amorphous In-Ga-Zn oxide (In:Ga:Zn = 2:3:1), O atom (bonded to 2 In, 1 Ga and 1 Zn; 3.56 Å from the defect) at interstitial H (charge +1; as a hydroxyl; nearest metals Ga at 2.4 Å, Ga at 2.5 Å, Ga at 2.6 Å, In at 2.8 Å and Zn at 2.8 Å) / r2SCAN (remark: such values missed their lab check; a learned potential made the glass) / oxygen-17 quadrupolar coupling C_Q -2.03 MHz / quadrupole asymmetry parameter η 0.53
amorphous Ga2O3, O atom (bonded to 3 Ga; to 4 Ga without the defect; 3.26 Å from the defect) at an O vacancy (charge +2; the missing O was bonded to 3 Ga; nearest metals Ga at 1.6 Å, Ga at 2.1 Å, Ga at 2.2 Å, Ga at 3.1 Å and Ga at 3.3 Å) / LAK on r2SCAN geometries (remark: such values missed their lab check; a learned potential made the glass; includes a lasting rearrangement of the glass) / oxygen-17 quadrupolar coupling C_Q -3.26 MHz
amorphous oxide with a metal composition of In:Ga:Zn = 3:2:1, O atom (bonded to 3 In and 1 Ga; 3.14 Å from the defect) at interstitial H (charge +1; as a hydroxyl; nearest metals Zn at 2.3 Å, In at 2.4 Å, In at 2.6 Å, In at 2.7 Å and In at 3.5 Å) / r2SCAN (remark: such values missed their lab check; a learned potential made the glass) / oxygen-17 quadrupolar coupling C_Q -2.90 MHz / quadrupole asymmetry parameter η 0.32
amorphous oxide with a metal composition of In:Ga:Zn = 2:1:3, O atom (bonded to 1 In, 1 Ga and 1 Zn; 3.25 Å from the defect) at interstitial H (charge -1; as H on metal; nearest metals Zn at 1.6 Å, In at 1.9 Å, Zn at 2.4 Å, Zn at 2.5 Å and Ga at 2.9 Å) / HSE06 on r2SCAN geometries (remark: such values missed their lab check; a learned potential made the glass; usually not the lowest form at this charge) / oxygen-17 quadrupolar coupling C_Q 5.38 MHz